DFT results

- cubic ZrC (No. 225), In_{i}: RPBE on r²SCAN geometries (remark: not checked against measurements; it pushes an atom of C off its site) solution energy (against bulk In) 8.27 eV
- cubic RhAl (No. 221), Li_{Rh}: DFT (r2SCAN) (remark: not checked against measurements) solution energy (against bulk Li and bulk Rh) 1.75 eV
- cubic HfC (No. 225), Sc_{Hf}: RPBE on r²SCAN geometries (remark: not checked against measurements) solution energy (against bulk Sc and bulk Hf) 1.03 eV
- TaN (P-62m), Al on Ta's site, the lowest of the inequivalent sites: optB86b-vdW on r²SCAN geometries (remark: not checked against measurements; may not be converged with the cell's size) solution energy (against bulk Al and bulk Ta) 1.31 eV
- RuTi (Pm-3m), Au on Ti's site: RPBE on r²SCAN geometries (remark: not checked against measurements; may not be converged with the cell's size) solution energy (against bulk Au and bulk Ti) 2.14 eV
- orthorhombic TiSi (No. 62), Nb_{i}: PBEsol on r²SCAN geometries (remark: not checked against measurements; it pushes an atom of Ti off its site) solution energy (against bulk Nb) 5.13 eV
- Ru2Al3 (I4/mmm), Cu on Al's site, the lowest of the inequivalent sites, rich limits set by the pure elements or spontaneous vacancies, ignoring other compounds: PBEsol on r²SCAN geometries (remark: not checked against measurements) solution energy (Ru-rich, Cu from bulk Cu) 0.54 eV, solution energy (Al-rich, Cu from bulk Cu) 1.66 eV
- trigonal V2N (No. 162), Hf_{V}, rich limits from the elemental reference phases or the onset of spontaneous vacancy formation, neglecting secondary compound phases: optB86b-vdW on r²SCAN geometries (remark: not checked against measurements) solution energy (V-rich, Hf from bulk Hf) 0.35 eV, solution energy (N-rich, Hf from bulk Hf) -1.29 eV